CdHgSe2 [P3m1, No. 156], -1% biaxial strain parallel to (0001) by DFT (PBE) => volume 30 Å³/atom
NaNbN2 [R-3m] by r2SCAN meta-GGA => volume 12 Å³/atom